Computed values

crystal	space group	case	functional	remark	result
GaSb	P4/mmm, No. 123	-	DFT-PBE	-	density of states N(E) averaged over approximately E<sub>F</sub> ± 0.2 eV 0.474 states/eV per atom; ⟨v<sub>F</sub>⟩ 10.18 10⁵ m/s
Pt<sub>5</sub>InP	P4/mmm, No. 123	-	DFT-r2SCAN	-	density of states N(E) averaged over approximately E<sub>F</sub> ± 0.2 eV 0.179 states/eV per atom
Hf<sub>3</sub>Zr<sub>2</sub>N<sub>5</sub>	R-3m, No. 166	-	DFT-r2SCAN	-	density of states N(E) averaged over approximately E<sub>F</sub> ± 0.2 eV 0.320 states/eV per atom
ZrPbPBr	-	2D form	DFT-r2SCAN	-	density of states N(E) averaged over approximately E<sub>F</sub> ± 0.2 eV 0.355 states/eV per atom
FePtNi<sub>6</sub>	P4/mmm, No. 123	-	DFT-PBE	-	density of states N(E) averaged over approximately E<sub>F</sub> ± 0.2 eV 1.208 states/eV per atom; electron spin polarization in an energy window around E<sub>F</sub> -62.98 %; maximum site-projected spin moment 2.821 μB
BaYCu<sub>2</sub>O<sub>5</sub>	P4/mmm, No. 123	biaxially strained by -1.5% in the (001) plane	DFT-PBE	-	density of states N(E) averaged over approximately E<sub>F</sub> ± 0.2 eV 0.502 states/eV per atom; avg. in-plane stress (+ = tension) -4.910 GPa
WTiTe<sub>4</sub>	-	2D form	DFT-r2SCAN	-	density of states N(E) averaged over approximately E<sub>F</sub> ± 0.2 eV 0.722 states/eV per atom
Pb<sub>2</sub>Ru<sub>2</sub>O<sub>5</sub>	P4/mmm, No. 123	-	DFT-PBE	-	density of states N(E) averaged over approximately E<sub>F</sub> ± 0.2 eV 0.775 states/eV per atom
CoPtCu6	P-6m2	+1.5% biaxial strain in the (0001) plane	DFT (LDA)	-	density of states N(E) averaged over approximately E<sub>F</sub> ± 0.2 eV 0.843 states/eV per atom; electron spin polarization in an energy window around E<sub>F</sub> -66.33 %; maximum site-projected spin moment 1.465 μB
Sr<sub>2</sub>TiRuO<sub>6</sub>	I4/m, No. 87	-	DFT-r2SCAN	-	density of states N(E) averaged over approximately E<sub>F</sub> ± 0.2 eV 0.209 states/eV per atom; electron spin polarization in an energy window around E<sub>F</sub> -100 %; maximum site-projected spin moment 1.463 μB
CdSnP<sub>2</sub>	R3m, No. 160	uniaxial strain ∥ [1-100]: -2.4%	DFT-PBEsol	-	density of states N(E) averaged over approximately E<sub>F</sub> ± 0.2 eV 0.133 states/eV per atom; energy difference ΔE with respect to the unstrained lattice 2.175 meV atom⁻¹; longitudinal stress in uniaxial tension (+) or compression (−) -1.119 GPa
InNbS<sub>4</sub>	P-6m2, No. 187	-	optB88-vdW	-	density of states N(E) averaged over approximately E<sub>F</sub> ± 0.2 eV 1.026 states/eV per atom
Ti<sub>2</sub>PdCoSi<sub>4</sub>	Pm, No. 6	P = 3 GPa	WC	-	density of states N(E) averaged over approximately E<sub>F</sub> ± 0.2 eV 0.509 states/eV per atom
Pt<sub>2</sub>Ni<sub>2</sub>GeSi<sub>3</sub>	Pm, No. 6	-	r2SCAN+rVV10	-	density of states N(E) averaged over approximately E<sub>F</sub> ± 0.2 eV 0.222 states/eV per atom
NaAuCl<sub>2</sub>	Amm2, No. 38	-	PBE+D4	-	density of states N(E) averaged over approximately E<sub>F</sub> ± 0.2 eV 0.085 states/eV per atom
CdHgO2	P4/mmm	-1.5% biaxial strain in the (001) plane	DFT-PBE	-	density of states N(E) averaged over approximately E<sub>F</sub> ± 0.2 eV 0.163 states/eV per atom; ⟨v<sub>F</sub>⟩ 3.583 10⁵ m/s; energy difference ΔE with respect to the unstrained lattice 1.902 meV atom⁻¹; avg. in-plane stress (+ = tension) -1.601 GPa
FeCoB<sub>2</sub>	Pmn2<sub>1</sub>, No. 31	-1.5% biaxial strain in (010), no Poisson relaxation	revPBE	-	density of states N(E) averaged over approximately E<sub>F</sub> ± 0.2 eV 0.566 states/eV per atom; electron spin polarization in an energy window around E<sub>F</sub> -65.27 %; maximum site-projected spin moment 1.233 μB; energy difference ΔE with respect to the unstrained lattice 7.488 meV atom⁻¹; avg. in-plane stress (+ = tension) -10.48 GPa
TiSnSe<sub>4</sub>	-	2D form, with the lattice vectors of HfSnSe<sub>4</sub>	WC	doubtful	density of states N(E) averaged over approximately E<sub>F</sub> ± 0.2 eV 0.299 states/eV per atom
Ti<sub>2</sub>SiGe<sub>3</sub>	Cm, No. 8	with the lattice vectors of Sn<sub>2</sub>SiGe<sub>3</sub>	DFT-r2SCAN	-	density of states N(E) averaged over approximately E<sub>F</sub> ± 0.2 eV 0.904 states/eV per atom
W<sub>3</sub>Ti<sub>2</sub>	C2/m, No. 12	-	DFT-PBE	-	density of states N(E) averaged over approximately E<sub>F</sub> ± 0.2 eV 1.083 states/eV per atom
Au4NBr	I-4m2	-	WC	-	density of states N(E) averaged over approximately E<sub>F</sub> ± 0.2 eV 0.194 states/eV per atom
Ba<sub>2</sub>Hf<sub>2</sub>Se<sub>3</sub>Te<sub>3</sub>	P-6m2, No. 187	-	BLYP	-	density of states N(E) averaged over approximately E<sub>F</sub> ± 0.2 eV 0.194 states/eV per atom
WReS<sub>2</sub>Te<sub>2</sub>	P-6m2, No. 187	-	DFT-PBE	-	density of states N(E) averaged over approximately E<sub>F</sub> ± 0.2 eV 0.336 states/eV per atom
NiRhCo<sub>2</sub>	P3m1, No. 156	with the lattice vectors of RuRhCo<sub>2</sub>	vdW-DF-cx	-	density of states N(E) averaged over approximately E<sub>F</sub> ± 0.2 eV 1.169 states/eV per atom; ⟨v<sub>F</sub>⟩ 2.753 10⁵ m/s; electron spin polarization in an energy window around E<sub>F</sub> -41.80 %; maximum site-projected spin moment 1.733 μB
GaAlNSb	P3m1, No. 156	-	DFT-r2SCAN	-	density of states N(E) averaged over approximately E<sub>F</sub> ± 0.2 eV 0.271 states/eV per atom
Nb<sub>6</sub>GaSn	Pm-3, No. 200	-	revPBE	doubtful: the k-mesh, or the interpolation on it, may be too coarse	density of states N(E) averaged over approximately E<sub>F</sub> ± 0.2 eV 1.575 states/eV per atom
B2 AuCd	Pm-3m, No. 221	biaxially strained by -0.5% in the (110) plane	DFT-r2SCAN	-	density of states N(E) averaged over approximately E<sub>F</sub> ± 0.2 eV 0.234 states/eV per atom; ⟨v<sub>F</sub>⟩ 15.82 10⁵ m/s; energy difference ΔE with respect to the unstrained lattice 0.683 meV atom⁻¹; avg. in-plane stress (+ = tension) -0.926 GPa
1T-VTe2	P-3m1	+3% uniaxial strain along [0001]	PBE+rVV10L	-	density of states N(E) averaged over approximately E<sub>F</sub> ± 0.2 eV 0.679 states/eV per atom; ⟨v<sub>F</sub>⟩ 3.277 10⁵ m/s; electron spin polarization in an energy window around E<sub>F</sub> 0.37 %; maximum site-projected spin moment 0.715 μB
Co3Sn2	R-3m	+4.5% biaxial strain in the (0001) plane	DFT-PBEsol	-	density of states N(E) averaged over approximately E<sub>F</sub> ± 0.2 eV 1.225 states/eV per atom; electron spin polarization in an energy window around E<sub>F</sub> -41.27 %; maximum site-projected spin moment 0.548 μB; energy difference ΔE with respect to the unstrained lattice 51.51 meV atom⁻¹; avg. in-plane stress (+ = tension) 11.07 GPa
TiWO<sub>5</sub>	Amm2, No. 38	uniaxial strain ∥ [001]: +4.5%	DFT-PBEsol	doubtful	density of states N(E) averaged over approximately E<sub>F</sub> ± 0.2 eV 0.090 states/eV per atom
VSi<sub>2</sub>C<sub>2</sub>Sn	P3m1, No. 156	-	DFT-PBEsol	-	density of states N(E) averaged over approximately E<sub>F</sub> ± 0.2 eV 0.457 states/eV per atom; maximum site-projected spin moment 1.145 μB
GeSi<sub>3</sub>C<sub>3</sub>Sn	Pmm2, No. 25	+3% [100] uniaxial strain, lateral dimensions fixed	TPSS	-	density of states N(E) averaged over approximately E<sub>F</sub> ± 0.2 eV 0.146 states/eV per atom